First-principles data

crystal & case & method & remark & result \\
\hline
gaseous MnH & name: manganese monohydride & ωB97X-D3(BJ) & a ground state's spin is unsure & distance between the manganese and hydrogen atoms 1.749 Å \\
gaseous MnH(CO)3⁻ & doublet, anion of: tricarbonylhydridomanganese & ωB97X-D3(BJ) & - & distance between the manganese and hydrogen atoms 1.663 Å; shortest distance from the central manganese atom to a ligand carbon atom 1.818 Å; longest center-to-ligand Mn–C distance 1.829 Å; narrowest C–Mn–C angle 89 degrees; θ_max(C–Mn–C) 177 degrees; smallest C–Mn–H bond angle 91 degrees \\
gaseous MnH(CO)⁺ & sextet, cation of: carbonylhydridomanganese & ωB97X-D3(BJ) & - & distance between the manganese and hydrogen atoms 1.614 Å; distance between the manganese and carbon atoms 2.338 Å; C–Mn–H angle 179 degrees \\
gaseous MnH(CO) & name: carbonylhydridomanganese & ωB97X-D3(BJ) & - & distance between the manganese and hydrogen atoms 1.677 Å; distance between the manganese and carbon atoms 1.956 Å; C–Mn–H angle 180 degrees \\